Simulation summary

r2SCAN run on Cu4YCa2Ge4 (#71) finished: plasma frequency = 3.74 eV, rms band velocity at the Fermi level = 4.87 ×10⁵ m/s, ρ·λ = 18.5 ×10⁻¹⁶ Ω m², ω_p,min = 2.99 eV, largest intraband plasma frequency = 4.20 eV, electrical resistivity times electron mean free path (ρ·λ) for transport along the best axis = 15.0 ×10⁻¹⁶ Ω m²
r2SCAN run on Ca3Al2Sn3 (Pnma) finished: plasma frequency = 0.98 eV, rms band velocity at the Fermi level = 4.12 ×10⁵ m/s, ρ·λ = 222 ×10⁻¹⁶ Ω m², ω_p,min = 0.60 eV, largest intraband plasma frequency = 1.22 eV, electrical resistivity times electron mean free path (ρ·λ) for transport along the best axis = 152 ×10⁻¹⁶ Ω m²
r2SCAN run on Ga3Pd2Rh (#123) finished: plasma frequency = 5.82 eV, rms band velocity at the Fermi level = 7.41 ×10⁵ m/s, ρ·λ = 11.3 ×10⁻¹⁶ Ω m², ω_p,min = 5.75 eV, largest intraband plasma frequency = 5.96 eV, electrical resistivity times electron mean free path (ρ·λ) for transport along the best axis = 11.0 ×10⁻¹⁶ Ω m²
r2SCAN run on AgAu6Zn2 (C2/m) finished: plasma frequency = 7.73 eV, rms band velocity at the Fermi level = 12.1 ×10⁵ m/s, ρ·λ = 10.3 ×10⁻¹⁶ Ω m², ω_p,min = 6.94 eV, largest intraband plasma frequency = 8.18 eV, electrical resistivity times electron mean free path (ρ·λ) for transport along the best axis = 9.28 ×10⁻¹⁶ Ω m²
r2SCAN run on Pt4PdBa2As3 (#115) finished: plasma frequency = 3.61 eV, rms band velocity at the Fermi level = 4.66 ×10⁵ m/s, ρ·λ = 18.0 ×10⁻¹⁶ Ω m², ω_p,min = 2.64 eV, largest intraband plasma frequency = 4.01 eV, electrical resistivity times electron mean free path (ρ·λ) for transport along the best axis = 14.9 ×10⁻¹⁶ Ω m²
r2SCAN run on LaNi3Ge2 (P63/mmc) finished: plasma frequency = 4.65 eV, rms band velocity at the Fermi level = 4.88 ×10⁵ m/s, ρ·λ = 11.6 ×10⁻¹⁶ Ω m², ω_p,min = 3.77 eV, largest intraband plasma frequency = 5.03 eV, electrical resistivity times electron mean free path (ρ·λ) for transport along the best axis = 9.97 ×10⁻¹⁶ Ω m²
r2SCAN run on Ru3Co3Y2B4 (#10) finished: plasma frequency = 3.14 eV, rms band velocity at the Fermi level = 3.18 ×10⁵ m/s, ρ·λ = 17.6 ×10⁻¹⁶ Ω m², ω_p,min = 2.58 eV, largest intraband plasma frequency = 3.89 eV, electrical resistivity times electron mean free path (ρ·λ) for transport along the best axis = 12.3 ×10⁻¹⁶ Ω m²
r2SCAN run on Au2AgPd6 (#12) finished: plasma frequency = 4.46 eV, rms band velocity at the Fermi level = 3.54 ×10⁵ m/s, ρ·λ = 11.0 ×10⁻¹⁶ Ω m², ω_p,min = 4.00 eV, largest intraband plasma frequency = 4.87 eV, electrical resistivity times electron mean free path (ρ·λ) for transport along the best axis = 8.26 ×10⁻¹⁶ Ω m²